Computed values

compound, space group, system, theory, result
Sc3Si2, P4/mbm, "As substituting for Si, 1 in 12", r2SCAN+rVV10, D(E) averaged from about 0.4 eV below to about 0.4 eV above E_F 0.791 states/eV per atom
IrCo2Pt, R-3m, "(11-20) surface, 4.0 Å film", SOGGA, work function 4.76 eV